Calculated properties

| compound | symmetry | system | method | calculated highest occupied to lowest unoccupied eigenvalue gap [eV] | maximum site-projected spin moment [μ_B] |
|---|---|---|---|---|---|
| SnSiGe2 | Pmm2 | neutral Ge vacancy (site 3 of 6), 32-atom cell | HSE | 0.000 | 0.000 |